Computed values

Q: What does DFT-r2SCAN give for VFe2Co in Fm-3m?
A: The density is 7.62 g/cm³, the cohesive energy is 4.81 eV/atom and the states at Fermi level is 0.611 per eV per atom.

Task: estimate the DFT-PBE result for V5Ge3B in P63/mcm.
Answer: volume 13 Å³/atom